Computed values

Q: What does harmonic transition-state theory on r2SCAN+rVV10//rev-vdW-DF2 give for dissociation of adsorbed MoOCl into MoO* and Cl* on Si-terminated Mo$_{5}$Si$_{3}$(110) (remark: the same calculation in rev-vdW-DF2 missed its lab check on barriers; no saddle, and the path may rise further)?
A: The log₁₀ of the forward rate constant k$_{f}$ (s⁻¹) at 200 °C is 10.3, the log₁₀ of the forward rate constant k$_{f}$ (s⁻¹) at 300 °C is 10.7, the log₁₀ of the forward rate constant k$_{f}$ (s⁻¹) at 400 °C is 11.0 and the log10 of the reverse rate coefficient in s⁻¹ per surface site at 300 °C, for unit coverages of the reacting species is 11.8.

Task: estimate the harmonic transition-state theory on rev-vdW-DF2 result for the elementary step CH$_{2}$OH* + * → CH$_{2}$* + OH* on Al-terminated Al$_{3}$Ta(110) (remark: this method missed its lab check on barriers).
Answer: log₁₀ of the forward rate constant k$_{f}$ (s⁻¹) at 200 °C 6.8, log₁₀ of the forward rate constant k$_{f}$ (s⁻¹) at 300 °C 8.0, log₁₀ of the forward rate constant k$_{f}$ (s⁻¹) at 400 °C 8.9 and log10 of the reverse rate coefficient in s⁻¹ per surface site at 300 °C, for unit coverages of the reacting species -4.5